DFT results

OH-terminated α-cristobalite SiO$_{2}$(101) bearing 4.9 single Si–OH groups per square nanometer, Al atom (in C2H8AlHfO3; bonded to 2 O and 2 C) of the adsorbed product of the step Hf-O-H* + AlMe3 → Hf-O-AlMe2* + CH4 (earlier: HfCl4 binds at O-H and loses Cl as HCl, then H2O replaces the grafted group's Cl with OH, releasing HCl (three times)), surface concentration Γ = 0.61 nm⁻² / PBEsol ΔSCF on r2SCAN+rVV10 geometries (remark: not checked against measurements; the product may have lower forms) / Al 2p3/2 core-level shift vs. Al bonded to 3 C in gas-phase Al(CH3)3 -0.58 eV
clean RuAl(110) surface, W atom (in F4W; bonded to 4 F, and to Ru of the surface) of reacted WF6 (split into F4W (on Al and Ru) and 2 × F (on Al and Ru)), surface concentration Γ = 1.00 nm⁻² / PBEsol ΔSCF on r2SCAN+rVV10 geometries (remark: not checked against measurements; other products may be lower; less sure for a transition metal in a compound) / W 4f7/2 CLS relative to W coordinated to 6 F in an isolated WF$_{6}$ molecule, with the pre-adsorption surface work function added -6.93 eV
COOH on Mo(110) precovered with 1.7 ethylbenzene molecules per nm², 1.75 nm² cell, PhEt: ethylbenzene / RPBE//rev-vdW-DF2 (remark: the same calculation in rev-vdW-DF2 missed its lab check on clean surfaces; the search may have missed a lower arrangement of the layer) / formation energy relative to H$_{2}$O(g), CH$_{4}$(g) and H$_{2}$(g) 1.59 eV
the gas-phase ion-pair formation e⁻ + SiH2(OH) → SiH2⁺ + OH⁻ + e⁻ / ωB97M-V//ωB97X-D3(BJ) (remark: not checked against measurements) / thermochemical threshold at 0 K 11.46 eV
InGaZnO4 (P2/m), Li on Zn's site next to a vacancy of O, with its cations ordered, on the O site with 3 In + 1 Zn neighbours at a mean 2.12 Å, net spin 0 μB at charge +1 and 1 μB at charge 0, in a metastable form at charge +1 / r2SCAN meta-GGA (remark: one charge is never the lowest (negative U); one charge would lose its carrier to a band; such energies were too low in their lab check) / vertical defect-to-conduction-band transition energy, initial charge 0 0.86 eV / vertical emission energy for radiative capture of a hole by the defect in charge state 0 0.93 eV
Σ73 (981)[-111] symmetric tilt grain boundary in fcc Ir / LAK + Landauer transport (remark: the same calculation in r2SCAN missed its lab check; a lower structure may exist) / Sharvin-corrected specific resistance 0.401 fΩ m² / R̄ 44.3 % / Landauer conductance per unit cross-sectional area 1.105 ×10¹⁵ S/m²
TaI5 (Pnma) / r2SCAN+rVV10//rev-vdW-DF2 (remark: not checked against measurements) / Gibbs free energy of formation at 200 °C from solid Ta and I2 gas at 1 bar (harmonic approximation) -0.536 eV per atom / Gibbs free energy of formation at 300 °C from solid Ta and I2 gas at 1 bar (harmonic approximation) -0.473 eV per atom / Gibbs free energy of formation at 400 °C from solid Ta and I2 gas at 1 bar (harmonic approximation) -0.411 eV per atom
amorphous In-Ga-Zn oxide (In:Ga:Zn = 4:2:3), O atom (bonded to 1 In, 1 Ga and 2 Zn; to 1 In, 1 Ga and 1 Zn without the defect; 3.01 Å from the defect) at interstitial H (charge +1; as a hydroxyl; nearest metals Zn at 2.4 Å, Zn at 2.5 Å, Zn at 2.6 Å, In at 2.8 Å and In at 3.6 Å) / LAK on r2SCAN geometries (remark: such values missed their lab check; a learned potential made the glass; includes a lasting rearrangement of the glass) / C_Q(¹⁷O) 2.44 MHz